- Si(nPr)Cl3 adsorbed on Mo(110), with half a layer of O in threefold hollows (2×1), adsorbed as the whole molecule, 0.89 per square nanometre: r2SCAN+rVV10 (remark: at best metastable, as a reacted form is lower in r2SCAN+rVV10) shortest bond from adsorbate Cl to surface Mo 3.14 Å, largest change in Si-Cl bond length on adsorption 0.032 Å